Relaxed structures from a DFT study of an ordered alloy with W on 1 of 16 Ru sites in Ru (P63/mmc); neutral Ru15W cell of symmetry P-6m2, in tension along [0001]

They can include metastable forms, forms that only their symmetry keeps from distorting, and reference structures, such as a clean host or a free molecule. Many lattices were held, and may come from another functional.

The crystal with its guest (Ru15W), relaxed in r2SCAN with the lattice free:
{"group": "P-6m2", "cell": {"a": 5.422, "c": 8.563}, "sites": [["Ru", "1b", 0, 0, 0.5], ["Ru", "2i", "2/3", "1/3", 0.2498], ["Ru", "3j", 0.502, 0.004, 0], ["Ru", "3k", 0.5028, 0.0055, 0.5], ["Ru", "6n", 0.1679, 0.3359, 0.2518], ["W", "1a", 0, 0, 0]]}

The crystal with its guest (Ru15W), relaxed in r2SCAN with its tensile strain held at 1% and its other strains free:
{"group": "P-6m2", "cell": {"a": 5.41, "c": 8.648}, "sites": [["Ru", "1b", 0, 0, 0.5], ["Ru", "2i", "2/3", "1/3", 0.2498], ["Ru", "3j", 0.5019, 0.0038, 0], ["Ru", "3k", 0.5027, 0.0054, 0.5], ["Ru", "6n", 0.1679, 0.3358, 0.2518], ["W", "1a", 0, 0, 0]]}

The crystal with its guest (Ru15W), relaxed in r2SCAN with its tensile strain held at 2.5% and its other strains free:
{"group": "P-6m2", "cell": {"a": 5.393, "c": 8.777}, "sites": [["Ru", "1b", 0, 0, 0.5], ["Ru", "2i", "2/3", "1/3", 0.2499], ["Ru", "3j", 0.5018, 0.0035, 0], ["Ru", "3k", 0.5024, 0.0048, 0.5], ["Ru", "6n", 0.1677, 0.3355, 0.2519], ["W", "1a", 0, 0, 0]]}

The crystal with its guest (Ru15W), relaxed in r2SCAN with its tensile strain held at 5% and its other strains free:
{"group": "P-6m2", "cell": {"a": 5.369, "c": 8.991}, "sites": [["Ru", "1b", 0, 0, 0.5], ["Ru", "2i", "2/3", "1/3", 0.2503], ["Ru", "3j", 0.5015, 0.003, 0], ["Ru", "3k", 0.5017, 0.0034, 0.5], ["Ru", "6n", 0.1675, 0.335, 0.2521], ["W", "1a", 0, 0, 0]]}

The crystal with its guest (Ru15W), relaxed in r2SCAN with its tensile strain held at 7.5% and its other strains free:
{"group": "P-6m2", "cell": {"a": 5.349, "c": 9.205}, "sites": [["Ru", "1b", 0, 0, 0.5], ["Ru", "2i", "2/3", "1/3", 0.2507], ["Ru", "3j", 0.5014, 0.0027, 0], ["Ru", "3k", 0.5012, 0.0025, 0.5], ["Ru", "6n", 0.1674, 0.3349, 0.2522], ["W", "1a", 0, 0, 0]]}

The crystal with its guest (Ru15W), relaxed in r2SCAN with its tensile strain held at 10% and its other strains free:
{"group": "P-6m2", "cell": {"a": 5.331, "c": 9.419}, "sites": [["Ru", "1b", 0, 0, 0.5], ["Ru", "2i", "2/3", "1/3", 0.2512], ["Ru", "3j", 0.5013, 0.0026, 0], ["Ru", "3k", 0.501, 0.0021, 0.5], ["Ru", "6n", 0.1675, 0.3349, 0.2524], ["W", "1a", 0, 0, 0]]}

The crystal with its guest (Ru15W), relaxed in r2SCAN with its tensile strain held at 12.5% and its other strains free:
{"group": "P-6m2", "cell": {"a": 5.313, "c": 9.633}, "sites": [["Ru", "1b", 0, 0, 0.5], ["Ru", "2i", "2/3", "1/3", 0.2517], ["Ru", "3j", 0.5012, 0.0024, 0], ["Ru", "3k", 0.5008, 0.0016, 0.5], ["Ru", "6n", 0.1674, 0.3349, 0.2529], ["W", "1a", 0, 0, 0]]}

The crystal with its guest (Ru15W), relaxed in r2SCAN with its tensile strain held at 15% and its other strains free, with forces of up to 0.15 eV/Å left:
{"group": "P-6m2", "cell": {"a": 5.271, "c": 9.847}, "sites": [["Ru", "1b", 0, 0, 0.5], ["Ru", "2i", "2/3", "1/3", 0.2236], ["Ru", "3j", 0.0003, 0.5002, 0], ["Ru", "3k", 0.5024, 0.0048, 0.5], ["Ru", "6n", 0.1667, 0.3335, 0.2681], ["W", "1a", 0, 0, 0]]}

The crystal with its guest (Ru15W), relaxed in r2SCAN with its tensile strain held at 13.75% and its other strains free:
{"group": "P-6m2", "cell": {"a": 5.302, "c": 9.74}, "sites": [["Ru", "1b", 0, 0, 0.5], ["Ru", "2i", "2/3", "1/3", 0.2518], ["Ru", "3j", 0.5012, 0.0024, 0], ["Ru", "3k", 0.5006, 0.0012, 0.5], ["Ru", "6n", 0.1674, 0.3349, 0.2537], ["W", "1a", 0, 0, 0]]}

The crystal with its guest (Ru15W), relaxed in r2SCAN with its tensile strain held at 14.37% and its other strains free, with forces of up to 0.10 eV/Å left:
{"group": "P-6m2", "cell": {"a": 5.279, "c": 9.793}, "sites": [["Ru", "1f", "2/3", "1/3", 0.5], ["Ru", "2h", "1/3", "2/3", 0.2259], ["Ru", "3j", 0.1667, 0.3335, 0], ["Ru", "3k", 0.1685, 0.337, 0.5], ["Ru", "6n", 0.3325, 0.1663, 0.2668], ["W", "1e", "2/3", "1/3", 0]]}

The crystal with its guest (Ru15W), relaxed in r2SCAN with its tensile strain held at 14.06% and its other strains free:
{"group": "P-6m2", "cell": {"a": 5.282, "c": 9.767}, "sites": [["Ru", "1f", "2/3", "1/3", 0.5], ["Ru", "2h", "1/3", "2/3", 0.2258], ["Ru", "3j", 0.1667, 0.3334, 0], ["Ru", "3k", 0.1683, 0.3366, 0.5], ["Ru", "6n", 0.3329, 0.1665, 0.2654], ["W", "1e", "2/3", "1/3", 0]]}

The crystal with its guest (Ru15W), relaxed in r2SCAN with its tensile strain held at 13.13% and its other strains free:
{"group": "P-6m2", "cell": {"a": 5.307, "c": 9.687}, "sites": [["Ru", "1b", 0, 0, 0.5], ["Ru", "2i", "2/3", "1/3", 0.2517], ["Ru", "3j", 0.5012, 0.0024, 0], ["Ru", "3k", 0.5007, 0.0014, 0.5], ["Ru", "6n", 0.1674, 0.3349, 0.2534], ["W", "1a", 0, 0, 0]]}

The crystal with its guest (Ru15W), relaxed in r2SCAN with its tensile strain held at 13.44% and its other strains free:
{"group": "P-6m2", "cell": {"a": 5.304, "c": 9.713}, "sites": [["Ru", "1f", "2/3", "1/3", 0.5], ["Ru", "2h", "1/3", "2/3", 0.2514], ["Ru", "3j", 0.1679, 0.3357, 0], ["Ru", "3k", 0.1673, 0.3346, 0.5], ["Ru", "6n", 0.3317, 0.1659, 0.2541], ["W", "1e", "2/3", "1/3", 0]]}

The crystal with its guest (Ru15W), relaxed in r2SCAN with its tensile strain held at 12.81% and its other strains free:
{"group": "P-6m2", "cell": {"a": 5.309, "c": 9.659}, "sites": [["Ru", "1b", 0, 0, 0.5], ["Ru", "2i", "2/3", "1/3", 0.2516], ["Ru", "3j", 0.5012, 0.0024, 0], ["Ru", "3k", 0.5007, 0.0014, 0.5], ["Ru", "6n", 0.1674, 0.3349, 0.2533], ["W", "1a", 0, 0, 0]]}

The crystal with its guest (Ru15W), relaxed in r2SCAN with its tensile strain held at 11.87% and its other strains free:
{"group": "P-6m2", "cell": {"a": 5.311, "c": 9.579}, "sites": [["Ru", "1b", 0, 0, 0.5], ["Ru", "2i", "2/3", "1/3", 0.239], ["Ru", "3j", 0.5008, 0.0016, 0], ["Ru", "3k", 0.5011, 0.0021, 0.5], ["Ru", "6n", 0.1675, 0.3351, 0.2585], ["W", "1a", 0, 0, 0]]}

The crystal with its guest (Ru15W), relaxed in r2SCAN with its tensile strain held at 11.25% and its other strains free:
{"group": "P-6m2", "cell": {"a": 5.319, "c": 9.526}, "sites": [["Ru", "1b", 0, 0, 0.5], ["Ru", "2i", "2/3", "1/3", 0.2481], ["Ru", "3j", 0.5012, 0.0024, 0], ["Ru", "3k", 0.5011, 0.0022, 0.5], ["Ru", "6n", 0.1674, 0.3348, 0.2549], ["W", "1a", 0, 0, 0]]}

The crystal with its guest (Ru15W), relaxed in PBEsol with the lattice free:
{"group": "P-6m2", "cell": {"a": 5.398, "c": 8.535}, "sites": [["Ru", "1f", "2/3", "1/3", 0.5], ["Ru", "2h", "1/3", "2/3", 0.2499], ["Ru", "3j", 0.1684, 0.3368, 0], ["Ru", "3k", 0.1691, 0.3381, 0.5], ["Ru", "6n", 0.3308, 0.1654, 0.2519], ["W", "1e", "2/3", "1/3", 0]]}

The crystal with its guest (Ru15W), relaxed in PBEsol with its tensile strain held at 1% and its other strains free:
{"group": "P-6m2", "cell": {"a": 5.386, "c": 8.621}, "sites": [["Ru", "1b", 0, 0, 0.5], ["Ru", "2i", "2/3", "1/3", 0.2499], ["Ru", "3j", 0.5017, 0.0033, 0], ["Ru", "3k", 0.5023, 0.0046, 0.5], ["Ru", "6n", 0.1679, 0.3357, 0.252], ["W", "1a", 0, 0, 0]]}

The crystal with its guest (Ru15W), relaxed in PBEsol with its tensile strain held at 2.5% and its other strains free:
{"group": "P-6m2", "cell": {"a": 5.369, "c": 8.749}, "sites": [["Ru", "1b", 0, 0, 0.5], ["Ru", "2i", "2/3", "1/3", 0.25], ["Ru", "3j", 0.5015, 0.0031, 0], ["Ru", "3k", 0.502, 0.004, 0.5], ["Ru", "6n", 0.1677, 0.3354, 0.2521], ["W", "1a", 0, 0, 0]]}

The crystal with its guest (Ru15W), relaxed in PBEsol with its tensile strain held at 5% and its other strains free:
{"group": "P-6m2", "cell": {"a": 5.344, "c": 8.962}, "sites": [["Ru", "1b", 0, 0, 0.5], ["Ru", "2i", "2/3", "1/3", 0.2503], ["Ru", "3j", 0.5013, 0.0026, 0], ["Ru", "3k", 0.5014, 0.0028, 0.5], ["Ru", "6n", 0.1675, 0.335, 0.2522], ["W", "1a", 0, 0, 0]]}

The crystal with its guest (Ru15W), relaxed in PBEsol with its tensile strain held at 7.5% and its other strains free:
{"group": "P-6m2", "cell": {"a": 5.326, "c": 9.176}, "sites": [["Ru", "1b", 0, 0, 0.5], ["Ru", "2i", "2/3", "1/3", 0.2507], ["Ru", "3j", 0.5011, 0.0023, 0], ["Ru", "3k", 0.501, 0.0019, 0.5], ["Ru", "6n", 0.1674, 0.3348, 0.2524], ["W", "1a", 0, 0, 0]]}

The crystal with its guest (Ru15W), relaxed in PBEsol with its tensile strain held at 10% and its other strains free:
{"group": "P-6m2", "cell": {"a": 5.308, "c": 9.389}, "sites": [["Ru", "1f", "2/3", "1/3", 0.5], ["Ru", "2h", "1/3", "2/3", 0.2511], ["Ru", "3j", 0.1678, 0.3356, 0], ["Ru", "3k", 0.1675, 0.335, 0.5], ["Ru", "6n", 0.3318, 0.1659, 0.2528], ["W", "1e", "2/3", "1/3", 0]]}

The crystal with its guest (Ru15W), relaxed in PBEsol with its tensile strain held at 12.5% and its other strains free:
{"group": "P-6m2", "cell": {"a": 5.29, "c": 9.602}, "sites": [["Ru", "1b", 0, 0, 0.5], ["Ru", "2i", "2/3", "1/3", 0.2514], ["Ru", "3j", 0.5011, 0.0023, 0], ["Ru", "3k", 0.5007, 0.0014, 0.5], ["Ru", "6n", 0.1674, 0.3347, 0.2536], ["W", "1a", 0, 0, 0]]}

The crystal with its guest (Ru15W), relaxed in PBEsol with its tensile strain held at 15% and its other strains free:
{"group": "P-6m2", "cell": {"a": 5.251, "c": 9.816}, "sites": [["Ru", "1f", "2/3", "1/3", 0.5], ["Ru", "2h", "1/3", "2/3", 0.2243], ["Ru", "3j", 0.1667, 0.3334, 0], ["Ru", "3k", 0.1678, 0.3356, 0.5], ["Ru", "6n", 0.3332, 0.1666, 0.2667], ["W", "1e", "2/3", "1/3", 0]]}

The crystal with its guest (Ru15W), relaxed in PBEsol with its tensile strain held at 13.75% and its other strains free:
{"group": "P-6m2", "cell": {"a": 5.265, "c": 9.709}, "sites": [["Ru", "1b", 0, 0, 0.5], ["Ru", "2i", "2/3", "1/3", 0.2277], ["Ru", "3j", 0.5003, 0.0006, 0], ["Ru", "3k", 0.5011, 0.0021, 0.5], ["Ru", "6n", 0.1669, 0.3338, 0.2634], ["W", "1a", 0, 0, 0]]}

The crystal with its guest (Ru15W), relaxed in PBEsol with its tensile strain held at 13.13% and its other strains free:
{"group": "P-6m2", "cell": {"a": 5.274, "c": 9.656}, "sites": [["Ru", "1b", 0, 0, 0.5], ["Ru", "2i", "2/3", "1/3", 0.232], ["Ru", "3j", 0.5005, 0.0011, 0], ["Ru", "3k", 0.501, 0.002, 0.5], ["Ru", "6n", 0.1673, 0.3345, 0.2626], ["W", "1a", 0, 0, 0]]}

The crystal with its guest (Ru15W), relaxed in PBEsol with its tensile strain held at 12.81% and its other strains free:
{"group": "P-6m2", "cell": {"a": 5.286, "c": 9.629}, "sites": [["Ru", "1b", 0, 0, 0.5], ["Ru", "2i", "2/3", "1/3", 0.2511], ["Ru", "3j", 0.5011, 0.0022, 0], ["Ru", "3k", 0.5006, 0.0012, 0.5], ["Ru", "6n", 0.1673, 0.3347, 0.2542], ["W", "1a", 0, 0, 0]]}

The crystal with its guest (Ru15W), relaxed in PBEsol with its tensile strain held at 11.25% and its other strains free:
{"group": "P-6m2", "cell": {"a": 5.296, "c": 9.496}, "sites": [["Ru", "1b", 0, 0, 0.5], ["Ru", "2i", "2/3", "1/3", 0.2475], ["Ru", "3j", 0.5011, 0.0022, 0], ["Ru", "3k", 0.5009, 0.0017, 0.5], ["Ru", "6n", 0.1674, 0.3348, 0.2555], ["W", "1a", 0, 0, 0]]}

The crystal with its guest (Ru15W), relaxed in RPBE with the lattice free:
{"group": "P-6m2", "cell": {"a": 5.484, "c": 8.662}, "sites": [["Ru", "1b", 0, 0, 0.5], ["Ru", "2i", "2/3", "1/3", 0.2499], ["Ru", "3j", 0.5019, 0.0038, 0], ["Ru", "3k", 0.5026, 0.0052, 0.5], ["Ru", "6n", 0.1678, 0.3357, 0.2517], ["W", "1a", 0, 0, 0]]}

The crystal with its guest (Ru15W), relaxed in RPBE with its tensile strain held at 1% and its other strains free:
{"group": "P-6m2", "cell": {"a": 5.471, "c": 8.749}, "sites": [["Ru", "1b", 0, 0, 0.5], ["Ru", "2i", "2/3", "1/3", 0.2499], ["Ru", "3j", 0.5019, 0.0038, 0], ["Ru", "3k", 0.5025, 0.005, 0.5], ["Ru", "6n", 0.1678, 0.3355, 0.2517], ["W", "1a", 0, 0, 0]]}

The crystal with its guest (Ru15W), relaxed in RPBE with its tensile strain held at 2.5% and its other strains free:
{"group": "P-6m2", "cell": {"a": 5.455, "c": 8.879}, "sites": [["Ru", "1b", 0, 0, 0.5], ["Ru", "2i", "2/3", "1/3", 0.25], ["Ru", "3j", 0.5017, 0.0035, 0], ["Ru", "3k", 0.5022, 0.0045, 0.5], ["Ru", "6n", 0.1676, 0.3353, 0.2517], ["W", "1a", 0, 0, 0]]}

The crystal with its guest (Ru15W), relaxed in RPBE with its tensile strain held at 5% and its other strains free:
{"group": "P-6m2", "cell": {"a": 5.431, "c": 9.095}, "sites": [["Ru", "1f", "2/3", "1/3", 0.5], ["Ru", "2h", "1/3", "2/3", 0.2503], ["Ru", "3j", 0.1682, 0.3363, 0], ["Ru", "3k", 0.1683, 0.3367, 0.5], ["Ru", "6n", 0.3318, 0.1659, 0.2519], ["W", "1e", "2/3", "1/3", 0]]}

The crystal with its guest (Ru15W), relaxed in RPBE with its tensile strain held at 7.5% and its other strains free:
{"group": "P-6m2", "cell": {"a": 5.411, "c": 9.312}, "sites": [["Ru", "1f", "2/3", "1/3", 0.5], ["Ru", "2h", "1/3", "2/3", 0.2507], ["Ru", "3j", 0.168, 0.3359, 0], ["Ru", "3k", 0.1677, 0.3355, 0.5], ["Ru", "6n", 0.3319, 0.166, 0.252], ["W", "1e", "2/3", "1/3", 0]]}

The crystal with its guest (Ru15W), relaxed in RPBE with its tensile strain held at 10% and its other strains free:
{"group": "P-6m2", "cell": {"a": 5.394, "c": 9.529}, "sites": [["Ru", "1b", 0, 0, 0.5], ["Ru", "2i", "2/3", "1/3", 0.2513], ["Ru", "3j", 0.5013, 0.0026, 0], ["Ru", "3k", 0.5007, 0.0014, 0.5], ["Ru", "6n", 0.1674, 0.3347, 0.2521], ["W", "1a", 0, 0, 0]]}

The crystal with its guest (Ru15W), relaxed in RPBE with its tensile strain held at 12.5% and its other strains free:
{"group": "P-6m2", "cell": {"a": 5.377, "c": 9.745}, "sites": [["Ru", "1f", "2/3", "1/3", 0.5], ["Ru", "2h", "1/3", "2/3", 0.2517], ["Ru", "3j", 0.168, 0.336, 0], ["Ru", "3k", 0.1672, 0.3344, 0.5], ["Ru", "6n", 0.332, 0.166, 0.2525], ["W", "1e", "2/3", "1/3", 0]]}

The crystal with its guest (Ru15W), relaxed in RPBE with its tensile strain held at 15% and its other strains free:
{"group": "P-6m2", "cell": {"a": 5.338, "c": 9.962}, "sites": [["Ru", "1b", 0, 0, 0.5], ["Ru", "2i", "2/3", "1/3", 0.2233], ["Ru", "3j", 0.0003, 0.5002, 0], ["Ru", "3k", 0.5013, 0.0025, 0.5], ["Ru", "6n", 0.1665, 0.333, 0.267], ["W", "1a", 0, 0, 0]]}

The crystal with its guest (Ru15W), relaxed in RPBE with its tensile strain held at 13.75% and its other strains free:
{"group": "P-6m2", "cell": {"a": 5.367, "c": 9.853}, "sites": [["Ru", "1f", "2/3", "1/3", 0.5], ["Ru", "2h", "1/3", "2/3", 0.2518], ["Ru", "3j", 0.1679, 0.3359, 0], ["Ru", "3k", 0.1671, 0.3343, 0.5], ["Ru", "6n", 0.332, 0.166, 0.2531], ["W", "1e", "2/3", "1/3", 0]]}

The crystal with its guest (Ru15W), relaxed in RPBE with its tensile strain held at 14.37% and its other strains free:
{"group": "P-6m2", "cell": {"a": 5.342, "c": 9.907}, "sites": [["Ru", "1b", 0, 0, 0.5], ["Ru", "2i", "2/3", "1/3", 0.2255], ["Ru", "3j", 0.5003, 0.0006, 0], ["Ru", "3k", 0.5017, 0.0033, 0.5], ["Ru", "6n", 0.1668, 0.3336, 0.266], ["W", "1a", 0, 0, 0]]}

The crystal with its guest (Ru15W), relaxed in RPBE with its tensile strain held at 14.06% and its other strains free:
{"group": "P-6m2", "cell": {"a": 5.364, "c": 9.88}, "sites": [["Ru", "1b", 0, 0, 0.5], ["Ru", "2i", "2/3", "1/3", 0.2516], ["Ru", "3j", 0.5012, 0.0024, 0], ["Ru", "3k", 0.5004, 0.0008, 0.5], ["Ru", "6n", 0.1673, 0.3347, 0.2537], ["W", "1a", 0, 0, 0]]}

The crystal with its guest (Ru15W), relaxed in RPBE with its tensile strain held at 13.13% and its other strains free:
{"group": "P-6m2", "cell": {"a": 5.371, "c": 9.8}, "sites": [["Ru", "1b", 0, 0, 0.5], ["Ru", "2i", "2/3", "1/3", 0.2517], ["Ru", "3j", 0.5013, 0.0025, 0], ["Ru", "3k", 0.5005, 0.001, 0.5], ["Ru", "6n", 0.1673, 0.3347, 0.2529], ["W", "1a", 0, 0, 0]]}

The crystal with its guest (Ru15W), relaxed in RPBE with its tensile strain held at 13.44% and its other strains free:
{"group": "P-6m2", "cell": {"a": 5.368, "c": 9.827}, "sites": [["Ru", "1b", 0, 0, 0.5], ["Ru", "2i", "2/3", "1/3", 0.2515], ["Ru", "3j", 0.5012, 0.0025, 0], ["Ru", "3k", 0.5005, 0.001, 0.5], ["Ru", "6n", 0.1673, 0.3347, 0.2534], ["W", "1a", 0, 0, 0]]}

The crystal with its guest (Ru15W), relaxed in RPBE with its tensile strain held at 12.81% and its other strains free:
{"group": "P-6m2", "cell": {"a": 5.373, "c": 9.772}, "sites": [["Ru", "1b", 0, 0, 0.5], ["Ru", "2i", "2/3", "1/3", 0.2517], ["Ru", "3j", 0.5013, 0.0025, 0], ["Ru", "3k", 0.5005, 0.001, 0.5], ["Ru", "6n", 0.1673, 0.3347, 0.2528], ["W", "1a", 0, 0, 0]]}

The crystal with its guest (Ru15W), relaxed in RPBE with its tensile strain held at 11.25% and its other strains free:
{"group": "P-6m2", "cell": {"a": 5.383, "c": 9.637}, "sites": [["Ru", "1f", "2/3", "1/3", 0.5], ["Ru", "2h", "1/3", "2/3", 0.2473], ["Ru", "3j", 0.1679, 0.3358, 0], ["Ru", "3k", 0.1677, 0.3353, 0.5], ["Ru", "6n", 0.332, 0.166, 0.2546], ["W", "1e", "2/3", "1/3", 0]]}

The crystal with its guest (Ru15W), relaxed in RPBE with its tensile strain held at 11.87% and its other strains free:
{"group": "P-6m2", "cell": {"a": 5.375, "c": 9.691}, "sites": [["Ru", "1f", "2/3", "1/3", 0.5], ["Ru", "2h", "1/3", "2/3", 0.2419], ["Ru", "3j", 0.1676, 0.3352, 0], ["Ru", "3k", 0.1676, 0.3351, 0.5], ["Ru", "6n", 0.3318, 0.1659, 0.2571], ["W", "1e", "2/3", "1/3", 0]]}
